Calculated properties

Formula, Symmetry, System, Theory, Remark, Formation energy [eV]
tetragonal ordered GaAs₀.₂₅Sb₀.₇₅, P-4m2, "neutral antimony vacancy (site 1 of 2), 32-atom cell, from the pure elements", PET-OMat-S (machine-learned potential), -, 2.55
LiCaN, P42/mmc, "neutral H interstitial, 24-atom cell, from the pure elements", MACE-MPA-0+D3(BJ) (machine-learned potential), -, -0.43
orthorhombic ordered RbCuS₀.₅Te₀.₅, Amm2, "neutral copper-on-tellurium antisite, 36-atom cell, from the pure elements", DFT-HSE06, doubtful: it includes the strain energy of another functional's geometry, 4.14
monoclinic gallium aluminum antimonide (Ga₅AlSb₆), Pm, "neutral antimony vacancy (site 6 of 6), 24-atom cell, from the pure elements", DFT-PBEsol, -, 2.71
trigonal cesium sodium lead fluoride (CsNaPbF₆), P312, "neutral fluorine self-interstitial, 27-atom cell, from the pure elements", SevenNet-0+D3(BJ) (machine-learned potential), -, -0.25
trigonal Al₄In₂P₅Sb, P3m1, "neutral aluminum self-interstitial, 36-atom cell, from the pure elements", DFT (LDA), doubtful: it includes the strain energy of another functional's geometry, 2.61
trigonal Hg₂Cd₄SeTe₅, P3m1, "neutral tellurium vacancy (site 1 of 5), 36-atom cell, from the pure elements", r²SCAN+SOC, doubtful: it includes the strain energy of another functional's geometry, 1.49
triclinic Pt-Ag compound Pt₃Ag₂, P1, "neutral silver vacancy (site 3 of 4), 30-atom cell, Pt-rich", DFT-PBEsol, -, 1.36